Co2IrNi3GeSi5 (Pmm2) was studied in DFT-PBEsol, where its reflectivity at 589 nm equals 50.10 %, its optical constant n at 589 nm equals 3.619, its extinction coefficient k at 589 nm equals 2.770, its optical constant n at 193 nm equals 2.037 and its extinction coefficient k at 193 nm equals 2.777.